Q: What does DFT-PBEsol give for Si solute atom at the [1-10]-axis Σ11 symmetric tilt CSL boundary on the (113) plane of fcc Al (one solute atom per 0.93 nm²) (remark: the same calculation in r2SCAN missed its lab check)?
A: The segregation energy from a substitutional site in bulk Al (negative if bound) (most stable site) is -0.10 eV.